Calculated properties

Calculations on neodymium iron garnet (Fe$_5$Nd$_3$O$_{12}$) with DFT (r2SCAN) yield a T$_C$ without 4f moments of 592 K, a MFA critical temperature neglecting the 4f magnetic moments of 935 K, a paramagnetic Curie temperature θ$_p$ with 4f moments omitted of -1030 K, a magnon bandwidth of 145 meV, a stiffness constant D in the magnon dispersion E = Dq² of 887 meV Å² and an exchange stiffness of 7.0 pJ/m. With DFT (r2SCAN), we obtain for rosenhahnite (Ca$_3$Si$_3$O$_{10}$H$_2$) a H 1s orbital occupancy per atom of 0.4, a VBM-referenced center of mass of the occupied H 1s partial DOS of -6.68 eV, a Si 3p orbital occupancy per atom of 0.9, a VBM-referenced center of mass of the occupied Si 3p partial DOS of -4.03 eV, an O 2p orbital occupancy per atom of 5.2 and a VBM-referenced center of mass of the occupied O 2p partial DOS of -2.40 eV.